We ran scalar-relativistic r²SCAN on the S–Kr pair (neutral atoms, isolated) (spin treatment: unrestricted, state: lowest found) and found that its ⟨S²⟩ at 1.8 Å is 0.00, its ⟨S²⟩ at 2 Å is 0.00, its ⟨S²⟩ at 2.2 Å is 0.00, its ⟨S²⟩ at 2.4 Å is 2.01, its ⟨S²⟩ at 2.6 Å is 2.01 and its ⟨S²⟩ at 2.8 Å is 2.01.
When a S-vacancy complex (S$_{Si}$–v$_{Si}$) in elemental silicon-I (charge +1, spin 1/2, about Cs symmetry, nucleus: Si with 3 Si at 2.36 to 2.48 Å, 3.66 Å from the atom with the most spin, mean of 2 alike) is calculated with DFT-HSE06 (remark: the isotropic part lacks core polarization), the isotropic hyperfine constant a(²⁹Si) is -37.9 MHz and the ²⁹Si anisotropic hyperfine parameter b (with A∥ = a + 2b) is -2.38 MHz.
We ran DFT-HSE06 on a N–N defect pair (N$_{O}$–N$_{O}$) in sapphire (aluminum(III) oxide) (charge -1, spin 1/2, about C1 symmetry, nucleus: N with 4 Al at 1.84 to 1.99 Å, part of the defect, 2.61 Å from the atom with the most spin) and found that its local p-channel spin population (PAW-sphere projection) is 0.179 electrons.
We ran PBE0-D3(BJ) on r²SCAN+rVV10 geometries on one Cl2 molecule in BPSG with an atomic ratio B:P:Si = 3:2:14 (modeled as Si$_{28}$B$_{6}$P$_{4}$O$_{75}$) (at the bottleneck in one glass model, encircled by 6 Si, 1 B, 1 P and 8 O atoms, centred 1.83 Å from the closest atom of the undistorted host, tightest contact 2.69 Å from guest Cl to host O) (remark: not checked against measurements; the glass is a bond-switching model; a lower path may be missing) and found that its overall permeation barrier along the optimal minimum-energy path (MEP) through the glass, referenced to the isolated gas species is 1.52 eV and its E$_{TS}$ − E$_{min}$ for diffusion (TS: highest point of the easiest path through the glass, min: lowest-energy site) is 1.71 eV.
We ran r²SCAN+rVV10 on the reaction C4H9S* → C4H9* + S* at a full inhibitor layer of butanethiol (bound by BuSH → C4H9S* + ½ H2; 5.7 per nm²) on clean (0001) facet of Ru (cell footprint 1.57 nm²) (remark: this method missed its lab check on layers' densities and losses; the products may lie far above their lowest places) and found that its heat of reaction at the DFT energy level (ΔE), to adsorbed products is 0.30 eV.
We ran RPBE at r²SCAN's lattice on a H–N defect pair (H$_{i}$–N$_{i}$) in monoclinic hafnium(IV) oxide (No. 14) (charge 0, C1 symmetry, local vibrational mode: the 2nd highest of 4, a bend or wag of H across its bond to N) and found that its harmonic vibrational frequency is 1404 cm-1.
We ran PBE0-D3(BJ) on the gas-phase reaction IrF → Ir + F (remark: spin-orbit coupling is treated only roughly) and found that its initial-state Ir-F bond length for the ligand that is lost is 1.833 Å, its Wiberg-Mayer bond order to the leaving group (total) is 0.90, its relaxed force constant of the cleaved bond, before cleavage is 409 N/m, its Bader fragment charge of the leaving ligand before dissociation is -0.55 e and its vertical bond dissociation energy, electronic energy only is 369 kJ mol⁻¹.
We ran PBE0-D3(BJ) on r²SCAN+rVV10 geometries on one H2 molecule in glassy SiO_x at x = 1.75 (Si$_{40}$O$_{70}$ structural model) (remark: not checked against measurements; the glass is a bond-switching model) and found that its E$_{sol}$ (most stable site, vs. free gas, < 0 if bound, median of 5 cells) is -0.16 eV.
When an O atom (bonded to 4 In; to 3 In without the defect; 2.58 Å from the defect) at interstitial H (charge -1; as a hydroxyl; nearest metals In at 2.5 Å, In at 2.5 Å, In at 2.8 Å, In at 3.0 Å and In at 3.1 Å) in a-In-Ga-O (cation ratio In:Ga = 3:1) is calculated with DFT-r2SCAN (remark: such values missed their lab check; a learned potential made the glass; it may ionize in a larger cell; metals trap two of the electrons, and in HSE06 such forms are almost never as stable as charge +1; includes a lasting rearrangement of the glass), the ¹⁷O quadrupolar coupling constant C_Q is -2.53 MHz and the EFG asymmetry parameter η is 0.41.
We ran transition-state theory on r²SCAN+rVV10 on the reaction Ru(tmm)(CO)3 → Ru(CO)3* + tmm* (Ru(tmm)(CO)3 = tricarbonyl(trimethylenemethane)ruthenium) at a full inhibitor layer of 1-hexyne (bound by BuCCH → C6H9* + ½ H2; 6.1 per nm²) on clean (111) facet of Cu (surface cell area 1.48 nm², p = 10 Pa) (remark: not checked against measurements; from a constrained structure, not a true saddle; the final products' energy is unknown; the inhibitors move aside, over an unknown barrier; with estimated vibrations) and found that its lg(r$_{net}$ / s⁻¹) per site, competing pathways excluded, T = 150 °C is -46.4, its lg(r$_{net}$ / s⁻¹) per site, competing pathways excluded, T = 250 °C is -37.6 and its lg(r$_{net}$ / s⁻¹) per site, competing pathways excluded, T = 350 °C is -31.6.
We ran rev-vdW-DF2 on carbon interstitial in the subsurface region of Rh(111) (C: 1.8 at./nm², strongest-binding site 2.15–4.3 Å deep) and found that its C local vibrational mode (LVM) frequency, lowest of three, host frozen is 571 cm-1, its C vibrational frequency (second highest of three modes, frozen lattice) is 571 cm-1 and its vibrational wavenumber of C in the frozen host (highest of its three modes) is 584 cm-1.
We ran rev-vdW-DF2 on AlMe2Cl adsorbed on bare NiSi(010), in the setting Pnma, whose b is the shortest axis (adsorbed as the whole molecule, 0.89 per square nanometre) (remark: not checked against measurements; may include a relaxation of the slab itself; the thin slab distorts; the surface is metastable, as it has a lower form; at best metastable, as a reacted form is lower in r2SCAN+rVV10) and found that its adsorption energy relative to half a free dimethylaluminium chloride molecule, [AlMe2Cl]2 is -0.96 eV.
When bulk InP (F-43m) in which 3.12% of the phosphorus sites are occupied by selenium (impurity density 6.1×10²⁰ cm⁻³) (periodic impurity array (q = 0), undoped r2SCAN+rVV10 latt. params., w/o SOC) is calculated with DFT-r2SCAN (remark: the same calculation in HSE06 missed its lab check), the theoretical electron-induced band gap change in the pristine host (jellium model, equal carrier density) is -0.010 eV.
We ran harmonic transition-state theory on rev-vdW-DF2 on AlClI$_{2}$* dissociation to AlI$_{2}$* + Cl* on the NiAl(110) surface exposing both Al and Ni (remark: this method missed its lab check on barriers; a pose with a barely broken bond is lower) and found that its log10 of the rate constant of the forward reaction in s⁻¹ at 200 °C is 8.3, its log10 of the rate constant of the forward reaction in s⁻¹ at 300 °C is 9.1 and its log10 of the rate constant of the forward reaction in s⁻¹ at 400 °C is 9.7.
When a Si atom (in Cl2HSi; bonded to H and 2 Cl, and to Ge of the surface) of reacted SiHCl3 (split into Cl2HSi (on Ge) and Cl (on Si)) on clean, dimerized Si$_{0.5}$Ge$_{0.5}$(100) with p(2x2) dimer buckling (at a coverage of 0.82/nm²) is calculated with HSE06 ΔSCF on r²SCAN+rVV10 geometries (remark: not checked against measurements; one random arrangement of the alloy; other products may be lower), the ΔBE(Si 2p3/2) vs. Si bonded to H and 3 Cl in SiHCl$_{3}$(g) is -2.87 eV.
When the reaction O-H* + RuCp2 → O-Ru(C5H5)* + CpH (RuCp2 = bis(cyclopentadienyl)ruthenium) at a full inhibitor layer of (dimethylamino)trimethylsilane (bound by SiMe3(NMe2) + H* → SiC3H9* + C2H7N; 2.8 per nm²) on amorphous SiO2 with 4.1 OH per nm² (1.45 nm² cell, gas at 10 Pa) is calculated with transition-state theory on rev-vdW-DF2//r²SCAN+rVV10 (remark: not checked against measurements; one patch of a glass that a learned potential made; the slab has a lower form; with estimated vibrations), the Arrhenius activation energy of the surface reaction starting from the adsorbed state at 250 °C is 3.88 eV, the base-10 logarithm of the unimolecular rate constant from the adsorbed state in s⁻¹ at 250 °C is -25.8, the log10 of the reverse rate constant in s⁻¹ at 250 °C is 4.5 and the lg of the reactive collision probability at the surface at 250 °C is -38.9.